Calculated properties

Formula; Case; Theory; Remark; Segregation energy relative to a substitutional site in bulk NiSi (negative = favorable segregation) [eV]
Co substituting for Si at the (110) twin boundary in MnP-type NiSi; substituting for Si 1.9 Å from the boundary plane, one solute atom per 0.68 nm²; r²SCAN; not checked against measurements; -0.24